Computed values

Formula  Space group  Theory  Sizes of the largest moments within atomic spheres (Fe) [μB]  Sizes of the largest moments within atomic spheres (Ce) [μB]
CeFe(PO4)2  P-3, No. 147  HSE06  4.12  0.97